We ran CCSD(T)//ωB97X-D3(BJ) on the gas-phase ion-pair formation e⁻ + FeBr(CO) → Fe(CO)⁺ + Br⁻ + e⁻ (remark: not checked against measurements) and found that its thermochemical threshold energy at 0 K is 7.80 eV.

We ran B2GP-PLYP-D3(BJ)//ωB97X-D3(BJ) on the gas-phase dissociative electron attachment e⁻ + HfHCl3 → HfCl3 + H⁻ (remark: not checked against measurements) and found that its thermochemical threshold energy at 0 K is 2.68 eV.

We ran r2SCAN-D4//ωB97X-D3(BJ) on the electron-induced loss of a singly charged chlorine cation from gas-phase WCl2(NH2) leaving neutral WCl(NH2) and 2 free electrons (remark: not checked against measurements; a ground state's spin is unsure) and found that its thermochemical threshold energy at 0 K is 17.70 eV.

When the gas-phase ion-pair formation e⁻ + ZnEtCl → ZnEt⁺ + Cl⁻ + e⁻ is calculated with ωB97M-V//ωB97X-D3(BJ) (remark: not checked against measurements), the thermochemical threshold energy at 0 K is 8.05 eV.

We ran CCSD(T)//ωB97X-D3(BJ) on the gas-phase dissociative ionization e⁻ + As(OEt)2 → As(OEt)⁺ + OEt + 2 e⁻ (remark: not checked against measurements; a structure keeps a stray imaginary mode) and found that its thermochemical threshold energy at 0 K is 10.91 eV.

We ran PBE0-D3(BJ)//ωB97X-D3(BJ) on the gas-phase dissociative ionization e⁻ + SiBr2I2 → SiBrI2 + Br⁺ + 2 e⁻ (remark: not checked against measurements) and found that its thermochemical threshold energy at 0 K is 15.31 eV.

When OH⁻ formation from gaseous Mo(OH)4 by electron-induced ion-pair dissociation, leaving Mo(OH)3⁺ is calculated with PBE0-D3(BJ)//ωB97X-D3(BJ) (remark: not checked against measurements; a ground state's spin is unsure), the thermochemical threshold energy at 0 K is 9.44 eV.

When electron-induced heterolysis of gas-phase Mo(PH3) into the Mo anion and the PH3 cation is calculated with PBE0-D3(BJ)//ωB97X-D3(BJ) (remark: not checked against measurements; a species has a lower, rearranged form), the thermochemical threshold energy at 0 K is 9.60 eV.